Task: estimate the r2SCAN meta-GGA result for the C_As-C_As associate in CuAu-I ordered In₀.₅Ga₀.₅As (P4̄m2, No. 115) (In and Ga in alternate (001) planes (the real alloy is mostly random), charge +2, atom: C with 1 C at 1.26 Å and 1 Ga at 2.03 Å, part of the defect) (remark: leaves out electrons in basins with no nucleus).
Answer: ground-state Bader charge of C -0.02 e

Task: estimate the r2SCAN + T-matrix and Boltzmann transport result for Hᵢ in GaP (gallium phosphide) (q = -1, n_def = 1 × 10²⁰ cm⁻³, no scattering by free carriers) (remark: this method missed its lab check on dopants that give free carriers; the defect's scattering is probably a little low).
Answer: avg. phonon-defect relaxation rate 1/τ_def (f = 0.5 THz) 0.016 ns⁻¹, avg. phonon-defect relaxation rate 1/τ_def (f = 1 THz) 0.37 ns⁻¹, avg. phonon-defect relaxation rate 1/τ_def (f = 1.5 THz) 7.0 ns⁻¹, avg. phonon-defect relaxation rate 1/τ_def (f = 2 THz) 160 ns⁻¹ and avg. phonon-defect relaxation rate 1/τ_def (f = 3 THz) 56 ns⁻¹

Q: What does r2SCAN molecular dynamics give for the recoil ejection of SiF from the surface of H-capped Si(111) (one H per first-layer Si) functionalized with 0.9 F per nm² by displacement of H (single trajectory, recoil energy 8.119 eV, whole SiF group kicked along the outward surface normal, 3 Si–Si bonds to the surface, group's Si atom 1.63 Å below the topmost atom, 1.15 nm² cell, 0 K)?
A: The net restoring force F acting on the recoiling SiF at 10.3 fs is 3.87 eV/Å, the net restoring force F acting on the recoiling SiF at 19.3 fs is 4.91 eV/Å, the net restoring force F acting on the recoiling SiF at 32.8 fs is 2.55 eV/Å, the net restoring force F acting on the recoiling SiF at 49.3 fs is 1.14 eV/Å, the net restoring force F acting on the recoiling SiF at 68.8 fs is 1.17 eV/Å and the net restoring force F acting on the recoiling SiF at 92.8 fs is 0.57 eV/Å.

Task: estimate the HSE06 on r2SCAN geometries result for an In atom (neighbours O at 2.11, 2.12, 2.12, 2.22 and 2.24 Å; nearest metal Ga at 3.35 Å; 4.34 Å from the defect) at an O vacancy (charge +1; the missing O was bonded to 1 In, 1 Ga and 2 Zn; nearest metals In at 1.9 Å, Zn at 2.3 Å, Zn at 2.4 Å, Ga at 2.7 Å and Zn at 3.6 Å) in reduced-density amorphous InGaZnO₄ (ρ = 5.24 g cm⁻³) (remark: a learned potential made the glass; this form is never the stable one in HSE06).
Answer: s-like net spin within the atom's PAW radius 0.002 electrons, on-site p spin magnetisation within the PAW radius 0.000 electrons and net spin of d character in the atom's projector augmented-wave sphere 0.000 electrons

Q: What does a mean-field microkinetic model on rev-vdW-DF2 (worse than guessing on published processes) give for thermal ALD of PtSi on Si-terminated PtSi(011) (axes b < a < c) from Pt(MeCp)(CH3)3, then SiH4, then H2 (doses: 10 Pa for 2 s then 100 Pa for 10 s then 100 Pa for 10 s, with 5 s purges) (remark: this model missed its lab check; growth from the precursor alone may be false; the model has no sink for the precursor's carbon, so any that stays limits growth; saturation is unsure, as dense layers rebuild the surface; no growth of PtSi, with solid SiC favoured; that may be false, as this functional puts deposition too far uphill; not yet steady)?
A: The net growth per cycle of platinum at a deposition temperature of 100 °C is 0.00 atoms/nm², the net growth per cycle of silicon at a deposition temperature of 100 °C is 0.00 atoms/nm², the net growth per cycle of platinum at a deposition temperature of 200 °C is 0.00 atoms/nm² and the net growth per cycle of silicon at a deposition temperature of 200 °C is 0.00 atoms/nm².

Q: What does DFT (PBEsol) give for a single layer of NbOI₂-type NbOI₂ (in a form that is antipolar, with alternate rows of cells reversed, on the polar form's lattice) (remark: not checked against measurements)?
A: The ΔE relative to the polar phase is -0.1 meV per 8-atom cell.

Task: estimate the DFT (PBEsol) result for a missing-atom defect in the (111) surface of a bcc Mo crystal (larger supercell (135 sites), unreconstructed surface) (remark: the same calculation in r2SCAN missed its lab check on pure metals' adatoms; this ideal face wouldn't be stable in equilibrium).
Answer: E_m 1.63 eV

Q: What does HSE06 hybrid DFT give for wurtzite AlN with Be on 12.5% of the cation sites and Zr on 12.5% of the cation sites (stress-free, one quasi-random Al36Be6Zr6N48 cell, single domain) (remark: the same calculation in r2SCAN+rVV10 missed its lab check; linear only in small strains; functionals disagree widely)?
A: The piezoelectric charge coefficient (d33) is 9.1 pm/V and the d33,f (clamped film, along c) is 5.64 pm/V.

Task: estimate the harmonic transition-state theory on optB88-vdW//rev-vdW-DF2 result for the reaction RhHCl2* → RhCl2* + H* on Rh(111) (remark: the same calculation in rev-vdW-DF2 missed its lab check on barriers).
Answer: log10 of the forward rate constant in s⁻¹ at 200 °C 13.0, log10 of the forward rate constant in s⁻¹ at 300 °C 13.0, log10 of the forward rate constant in s⁻¹ at 400 °C 13.0 and log10(k_rev/s⁻¹) at 300 °C, per site at unit coverages 12.4

Q: What does rev-vdW-DF2//r2SCAN+rVV10 give for the reaction 1/2 Cl2(g) → Cl(surface) on bare Ag(111) following chlorine adsorption, 1.2 × 10¹⁴ cm⁻² Cl added (periodic surface cell, 0.86 nm² in area) (remark: r2SCAN+rVV10 missed its lab check)?
A: The avg. reaction energy, zero to current coverage is -1.65 eV.

Task: estimate the transition-state theory on optB88-vdW//r2SCAN+rVV10 result for tetrakis(ethylmethylamido)hafnium adsorbed on a full inhibitor layer of butanethiol (bound by BuSH → C4H9* + S* + ½ H2; 2.7 per nm²), less one molecule per cell, on bare W(110) (1.48 nm² cell) (remark: not checked against measurements; with estimated vibrations).
Answer: activation energy of non-dissociative desorption at 250 °C (Arrhenius) 1.29 eV, log10[k_des,mol (s⁻¹)] at 150 °C 5.0, log10[k_des,mol (s⁻¹)] at 250 °C 8.0 and log10[k_des,mol (s⁻¹)] at 350 °C 10.0

Q: What does HSE06-D3(BJ)//r2SCAN+rVV10 give for the reaction Zr(acac)2* + 2 F* → Zr vacancy + ZrF2(acac)2(g) at a top Zr atom (originally bonded to already come out onto the surface, 6.4 Å from its site, and has 6 F) on fluorinated monoclinic ZrO2(-111), with 18.0 F per nm² (in a rebuilt form of the surface, 1.33 nm² cell) (remark: not checked against measurements; crowded by its periodic images; includes a rearrangement of the surface; the surface has many rebuilt forms, and lower ones may exist; the surface is metastable, as it has a lower form)?
A: The desorption energy (E_des) of the etch product is 3.79 eV.